Simulation summary

At the DFT-r2SCAN level, AgPt3O4 (space group Pm-3n) shows a magnetic moment of 0.00 μB per atom.
At the DFT-r2SCAN level, Bi2Ni9Se2S6 (space group Pmmm) shows a density of 7.30 g/cm³, an energy above competing phases of 50 meV/atom, a cohesive energy of 4.01 eV/atom and a states at Fermi level of 0.31 per eV per atom.
At the r²SCAN+rVV10 level, GdAs23Te12Se24 (space group Cm) (remark: the magnetic order is undecided) shows a largest atomic moment of 7.01 μB, a magnetisation of 0.05 T and a lead of parallel spins over the best other order of 0.0 meV per magnetic atom.
According to DFT-PBEsol, NaSc5Ir4Au2 (space group P4/mmm) has a bulk modulus of 111 GPa.
At the DFT-r2SCAN level, Ag15Cd4O20 (space group P4/m) shows a volume of 12.8 Å³ per atom.
At the DFT-r2SCAN level, Sr3Ge2As4 (space group C2/c) shows a formation energy of -0.94 eV per atom.
According to DFT-r2SCAN, Mo8Si15S (space group P4mm) has a formation energy of -0.40 eV per atom.
According to DFT-r2SCAN, half-Heusler ThPtSn (110) has a surface energy of 1.41 J/m².
According to DFT-r2SCAN, RbGaPo2 (space group C2/c) has a calculated band gap of 0.89 eV.
At the HSE06+D3 level, CuBr (copper(I) bromide) (space group P6_222) shows a calculated band gap of 1.72 eV. Experimentally, CuBr (F-43m) has a band gap of 3.08 eV (direct).
According to DFT-r2SCAN, Ni6Pt10B (space group I4/mmm) has a magnetic moment of 0.52 μB per atom.
At the r²SCAN+rVV10 level, K12Mg11AlTe12SCl11 (space group P1) shows a hole self-trapping energy of 0.43 eV and a depth of the self-trapped hole's level of 1.02 eV.